## C2 Hf1 Ta1 (space group #166), neutral Hf antisite on the Ta site, 28-atom supercell, referenced to the pure elements
PET-OMAD-S (machine-learned potential) results
defect formation energy: -0.60 eV

## In3PSb2 (space group P3m1), (11-20) surface, 8.9 Å film
DFT-PBE results
IP: 4.61 eV

## Hg2 S1 Se1 (space group #156)
HSEsol results
theoretical energy band gap: 0.00 eV

## Al3 Cd1 Ga1 O8 Zn1 (space group #160), neutral missing O atom (next to 3 Al and 1 Zn), 28 atoms per supercell
HSE06@PBE results
theoretical largest energy gap near the Fermi level: 2.438 eV
theoretical ε(lowest unoccupied) − ε(highest occupied): 2.438 eV

## VMo3N4 (space group P-3m1), neutral B interstitial, 32-atom cell, from the pure elements
DFT-PBEsol results
defect formation energy: 4.19 eV

## (110) hafnium disulfide surface (space group #122), 7.8-Å-thick slab
DFT-PBE results
remark: doubtful: the cells may differ in a second way, such as a distortion that only some of them made, so their differences needn't come from the stated change
E_surf: -0.08 J m⁻²

## (010) Ba2 Bi1 O6 Ta1 surface (space group #12), 9.1-Å-thick slab
DFT-PBE results
conduction band minimum below the vacuum level: 3.46 eV

## (110) Al1 N2 Sc1 surface (space group #123), 10.7-Å-thick slab
WC results
remark: doubtful: it includes the strain energy of another functional's geometry
E_surf: 1.09 J m⁻²

## S3 Se1 Sn2 (space group #44)
HSE06@PBE results
theoretical direct gap Eg,dir: 1.349 eV

## As3 Ga4 Sb1 (space group #38), neutral H in an interstitial position, 32-atom supercell, referenced to the pure elements
PET-OMat-S+D3(BJ) (machine-learned potential) results
defect formation energy: 1.10 eV

## Cr3 Ga2 Nb3 (space group #155)
RPBE results
remark: doubtful: it includes the strain energy of another functional's geometry
Cr3Ga–Nb3Ga mixing energy (Pm-3n endmembers as reference): 58.32 meV per atom

## LiCaIrH6 (space group F-43m), Cd substituting for Li, 1 in 4
DFT-r2SCAN results
remark: doubtful: the moment doesn't fit the electron count, so bands are partly filled on this k-mesh
total spin magnetic moment of the cell: 0.756 Bohr magnetons
maximum spin magnetic moment on a single atom: 0.141 Bohr magnetons